Computed values

Crystal & Symmetry & System & Method & Mean LTC in 50 nm grains at room temperature from Boltzmann transport calculations using a machine-learned force field [W/(m·K)] \\
\hline
FeSi-type RuGe & - & temperature: 300, grain: 50 & Boltzmann equation in PET-MAD, on a structure that the potential relaxed and DFT didn't & 3.98 \\
cubic magnesium indium oxide (MgIn$_{2}$O$_{4}$) & Fd$\bar{3}$m, No. 227 & temperature: 300, grain: 50 & Boltzmann equation in PET-MAD, on a structure that the potential relaxed and DFT didn't & 6.88 \\